First-principles data

compound & symmetry & functional & result \\
\hline
Ca2 O6 Ta1 V1 & P2$_{1}$/c, #14 & r2SCAN+U & m$_{e}$* (2° from c*) 1.2 m₀; electron effective mass along b 1.9 m₀; m$_{e}$* (2° from [100]) 2.0 m₀ \\
ordered Cs$_{0.5}$Rb$_{1.5}$ZnPb & Pm, #6 & DFT-r2SCAN & m$_{e}$* (18° from [100]) 0.24 m₀; electron effective mass along b 0.26 m₀; m$_{e}$* (18° from c*) 0.35 m₀ \\
Cl6 Ge1 Tl1 Tm1 & P312, #149 & r2SCAN+rVV10 & electron effective mass in the ab plane 1.9 m₀; electron mass parallel to the c-axis 1.1 m₀ \\
GaAl3N4 & Pm & DFT-r2SCAN & electron effective mass along b 0.29 m₀; conduction-band effective mass at 33° from the c axis 0.29 m₀; effective mass of conduction electrons along a direction inclined 33° to the reciprocal lattice vector a* 0.31 m₀ \\
Ag2 K1 S4 Sb1 & I$\bar{4}$2m, #121 & r2SCAN+rVV10 & electron effective mass in the ab plane 0.26 m₀; electron mass parallel to the c-axis 0.32 m₀ \\
Br6 Ca1 Mg2 & C2/m, #12 & r2SCAN+rVV10 & electron effective mass along b 0.38 m₀; m$_{e}$* (12° from c*) 0.45 m₀; m$_{e}$* (12° from [100]) 0.71 m₀ \\
Ca1 F7 V1 & P2$_{1}$/m, #11 & DFT-r2SCAN & m$_{e}$* (16° from [100]) 26 m₀; effective mass of electrons in the plane perpendicular to that direction 13 m₀ \\
Ba1 F7 Mg1 Ni1 & P2$_{1}$/c, #14 & r2SCAN+U & electron effective mass at 3° from [101] 5.7 m₀; electron effective mass along b 10 m₀; m$_{e}$* (26° from [100]) 34 m₀ \\
As2 Mo2 O12 Sr1 & P2$_{1}$/c, #14 & DFT-r2SCAN & m$_{e}$* (16° from [100]) 1.5 m₀; m$_{e}$* (16° from c*) 5.2 m₀; electron effective mass along b 8.1 m₀ \\
ordered Mg$_{0.5}$Hg$_{0.5}$Te & P$\bar{4}$m2, #115 & r2SCAN+rVV10 & electron effective mass in the ab plane 0.11 m₀; electron mass parallel to the c-axis 0.14 m₀ \\
F8 Th1 Zr1 & P2$_{1}$/c, #14 & DFT-r2SCAN & electron effective mass along b 3.3 m₀ \\
P2 S6 Sr1 & C2/c, #15 & r2SCAN+rVV10 & m$_{e}$* (23° from c*) 1.3 m₀; [10$\bar{1}$]-direction electron mass 1.6 m₀; electron effective mass along b 8.9 m₀ \\
K3Ho2ScTe6 & C2/m & r2SCAN+rVV10 & electron effective mass along b 0.49 m₀; m$_{e}$* (2° from [100]) 0.50 m₀; m$_{e}$* (2° from c*) 0.97 m₀ \\
K3Y2ScSe6 & C2/m & r2SCAN+rVV10 & electron effective mass along b 0.55 m₀; m$_{e}$* (4° from [100]) 0.58 m₀; m$_{e}$* (4° from c*) 0.92 m₀ \\
Y2NiPtO6 & P21/c & r2SCAN+U & electron effective mass along a 1.9 m₀; electron effective mass along b 2.0 m₀; effective electron mass along c* 40 m₀ \\
Ag1 As2 Cu1 O6 & C2/c, #15 & DFT-r2SCAN & m$_{e}$* (25° from c*) 0.53 m₀; electron effective mass along b 0.68 m₀; electron effective mass at 3° from [10$\bar{1}$] 1.1 m₀ \\
Br3 H2 Ti1 & P6$_{3}$/mmc, #194 & r2SCAN+U+rVV10 & electron effective mass in the ab plane 44 m₀; electron mass parallel to the c-axis 3.0 m₀ \\
Br1 O4 W1 Y1 & C2/m, #12 & DFT-r2SCAN & m$_{e}$* (20° from [100]) 1.1 m₀; electron effective mass along b 1.4 m₀; m$_{e}$* (20° from c*) 2.2 m₀ \\
B10 Ba3 Br2 O17 & C2/c, #15 & DFT-r2SCAN & m$_{e}$* (14° from [100]) 0.53 m₀; effective mass of electrons in the plane perpendicular to that direction 0.65 m₀ \\
C18H8F6N2 & P21/c & r2SCAN+rVV10 & m$_{e}$* (11° from [100]) 2.9 m₀; m$_{e}$* (11° from c*) 4.5 m₀; electron effective mass along b 19 m₀ \\
C$_{14}$H$_{18}$Cl$_{4}$ & P2$_{1}$/c, #14 & r2SCAN+rVV10 & electron effective mass along a 1.3 m₀ \\
Tl2CdFeCl6 & P4mm & r2SCAN+U+rVV10 & electron effective mass in the ab plane 0.35 m₀; electron mass parallel to the c-axis 0.38 m₀ \\
Fr1 Pt2 S3 & R$\bar{3}$m, #166 & r2SCAN+rVV10 & electron effective mass in the ab plane 0.42 m₀; electron mass parallel to the c-axis 1.4 m₀ \\
Hf1 O3 Pu1 & Pnma, #62 & DFT-r2SCAN & electron effective mass along a 1.3 m₀; electron effective mass along b 1.8 m₀; electron mass parallel to the c-axis 2.9 m₀ \\